At the r2SCAN meta-GGA level, Ca<sub>2</sub>Cu<sub>9</sub>Au [Cmmm, No. 65] shows a formation energy of -0.2 eV/atom.

At the r2SCAN meta-GGA level, LuScTe2 [R-3m] shows a formation energy of -1.3 eV/atom.

According to DFT (PBEsol), AcCrO<sub>3</sub> [Pm-3m, No. 221] has a formation energy of -2.8 eV/atom.

At the r2SCAN meta-GGA level, CuRuSe<sub>4</sub> [P2<sub>1</sub>/c, No. 14] shows a formation energy of -0.3 eV/atom.

At the r2SCAN meta-GGA level, SrOs3RhB4 [Pc] shows a formation energy of -0.4 eV/atom.

At the r2SCAN meta-GGA level, Li4Au2InSn [P4/mmm] shows a formation energy of -0.4 eV/atom.

According to r2SCAN meta-GGA, Ag<sub>3</sub>Au<sub>2</sub>In [C2/m, No. 12] has a formation energy of -0.1 eV/atom.

According to HSE06 hybrid DFT, ordered PbZr<sub>0.5</sub>Ti<sub>0.5</sub>O<sub>3</sub> [P4mm, No. 99] has a formation energy of -2.5 eV/atom.

According to r2SCAN meta-GGA, LiPr2FeO6 [P21/c] has a formation energy of -2.7 eV/atom.

According to HSE06 hybrid DFT, ordered Cs<sub>0.5</sub>Li<sub>0.5</sub>GaSCl<sub>2</sub> [P1, No. 1] has a formation energy of -1.5 eV/atom.

At the r2SCAN meta-GGA level, ordered Mg<sub>0.5</sub>Zn<sub>0.5</sub>Br<sub>2</sub> [P2<sub>1</sub>/c, No. 14] shows a formation energy of -1.3 eV/atom.

At the r2SCAN meta-GGA level, Y2NF3 [P-4m2] shows a formation energy of -3.5 eV/atom.

At the r2SCAN meta-GGA level, AgCd<sub>2</sub>Te<sub>2</sub>I [Cmc2<sub>1</sub>, No. 36] shows a formation energy of -0.5 eV/atom.

In the lab, MgS (Fm-3m) shows a formation enthalpy of -348 kJ/mol (niningerite, 298.15 K). According to r²SCAN+U+rVV10, rock-salt MgS has a formation energy of -1.7 eV/atom.

Measurements on SnSe (Pnma) find a formation enthalpy of -88.6 kJ/mol. At the r2SCAN meta-GGA level, α-SnSe [Pnma, No. 62] shows a formation energy of -0.4 eV/atom.

At the r²SCAN+D4 level, ordered Ga<sub>0.75</sub>Al<sub>0.25</sub>Te<sub>0.25</sub>Se<sub>0.75</sub> [Cm, No. 8] shows a formation energy of -0.6 eV/atom.